DFT results

| compound | symmetry | method | formation energy [eV/atom] |
|---|---|---|---|
| MgSc2SnN4 | I-42m | RPA@r2SCAN | -1.07 |